Computed values

strontium metavanadate [C2/m], Sr_i center | r2SCAN with HSE06 band edges (remark: further charges may be stable; The perfect crystal gains by a distortion that a defect or a carrier set off in another calculation, so it is probably unstable at 0 K, and these numbers are for the undistorted form) | number of unpaired electrons (q = +2): 0.00 | number of unpaired electrons (q = +1): 1
ordered Sr2.5Ca0.5AlO4F [Fmm2], V_F center | r2SCAN with HSE06 band edges | number of unpaired electrons (q = +1): 0.00 | number of unpaired electrons (q = 0): 1 | number of unpaired electrons (q = -1): 0.00
SrCuScSe2S [Cmcm], V_Sc center | r2SCAN with HSE06 band edges | number of unpaired electrons (q = +1): 0.00 | number of unpaired electrons (q = -1): 0.00 | number of unpaired electrons (q = -2): 1 | number of unpaired electrons (q = -3): 0.00
YScO2Se [P21/m], Mn_Sc center | r2SCAN with HSE06 band edges | number of unpaired electrons (q = +1): 3 | number of unpaired electrons (q = 0): 4 | number of unpaired electrons (q = -1): 5
RbZn4(BO3)3 [P2/c], Li on Zn's site, site 4g at 0.49 0.15 0.12 | r2SCAN with HSE06 band edges (remark: further charges may be stable) | number of unpaired electrons (q = 0): 1 | number of unpaired electrons (q = -1): 0.00
strontium magnesium tungstate [I4/m], Sr_Mg center | r2SCAN with HSE06 band edges | number of unpaired electrons (q = +1): 1 | number of unpaired electrons (q = 0): 0.00
Tb3ONSe2 [C2/m], V_N center | r2SCAN with HSE06 band edges (remark: further charges may be stable) | number of unpaired electrons (q = +3): 0.00 | number of unpaired electrons (q = +2): 1 | number of unpaired electrons (q = +1): 0.00
SrGa2O4 [P21], Mg on Ga's site, site 2a at 0.29 0.33 0.81 | r2SCAN with HSE06 band edges | number of unpaired electrons (q = +2): 1 | number of unpaired electrons (q = +1): 0.00 | number of unpaired electrons (q = 0): 1 | number of unpaired electrons (q = -1): 0.00
SrLaInO4 [Pca21], N on O's site, site 4a at 0.03 0.95 0.69 | r2SCAN with HSE06 band edges (remark: further charges may be stable) | number of unpaired electrons (q = +3): 0.00 | number of unpaired electrons (q = 0): 1 | number of unpaired electrons (q = -1): 0.00
zinc-blende aluminum nitride, C_N center | r2SCAN with HSE06 band edges | number of unpaired electrons (q = +2): 3 | number of unpaired electrons (q = +1): 2 | number of unpaired electrons (q = 0): 1 | number of unpaired electrons (q = -1): 0.00
ScSb3Te6 [R-3m], Sn on Sb's site | r2SCAN+rVV10 with HSE06 band edges (remark: further charges may be stable) | number of unpaired electrons (q = 0): 1 | number of unpaired electrons (q = -1): 0.00
ordered Ge0.4375Si0.5625 [Pm], V_Si center, 1a site at (0.13, 0, 0.12) | r2SCAN with HSE06 band edges | number of unpaired electrons (q = 0): 2 | number of unpaired electrons (q = -1): 1